First-principles data

Compound	Space group	Case	Method	Remark	Result
Ta<sub>2</sub>P<sub>3</sub>	P-6m2	-	PET-MAD-S 1.6 (machine-learned potential)	-	volume per atom 16.8 Å³ per atom
MgCdS<sub>2</sub>	Pmn2<sub>1</sub>	uniaxial ε_[001] = +2.4%, ε<sub>⊥</sub> = 0	r2SCAN+D3(BJ)-ATM	without LO-TO splitting	highest optical phonon frequency at Γ 346 1/cm
Ag<sub>4</sub>Mg<sub>2</sub>Ba	I4/mmm	-	DFT-LDA	-	volume per atom 20.6 Å³ per atom
In<sub>2</sub>Se<sub>5</sub>S	P1	uniaxial ε_[001] = +2%, ε<sub>⊥</sub> = 0	rVV10	without LO-TO splitting	highest optical phonon frequency at Γ 264 1/cm
Ga<sub>3</sub>Sc<sub>2</sub>La	P4/mmm	-	rev-vdW-DF2	-	volume per atom 20.9 Å³ per atom
Al<sub>4</sub>Cu<sub>2</sub>Pt	Cmmm	-	PET-OMAD-S (machine-learned potential)	-	compression modulus 123 GPa
Ni<sub>2</sub>LaAs<sub>2</sub>	I4/mmm	+1.5% biaxial strain parallel to (001), zero out-of-plane strain	HSE06 hybrid DFT	without LO-TO splitting	highest optical phonon frequency at Γ 221 1/cm
CoAl	P213	-	HISS	-	volume per atom 11.5 Å³ per atom
Rb2VCl3F	Immm	+1.6% uniaxial strain along [001]	DFT (PBEsol)	not the ground state; without LO-TO splitting	highest optical phonon frequency at Γ 346 1/cm
In<sub>6</sub>BAs<sub>7</sub>	R3m	-	r2SCAN+D3(BJ)-ATM	-	formation energy -0.17 eV/atom
In<sub>5</sub>NAs<sub>3</sub>Sb	R3m	-	DFT (PBEsol)	-	elastic tensor component C<sub>33</sub> 110.5 GPa; elastic tensor component C<sub>44</sub> 20.69 GPa; ν<sub>VRH</sub> 0.336; empirical Vickers hardness estimate 3.169 GPa; longitudinal sound speed in the polycrystalline material 3.815 km s⁻¹; transverse elastic wave velocity in the polycrystal 1.897 km s⁻¹
Ni<sub>2</sub>FeTe<sub>4</sub>	C2/m	under 10 GPa pressure	DFT (PBEsol)	without LO-TO splitting	highest optical phonon frequency at Γ 255 1/cm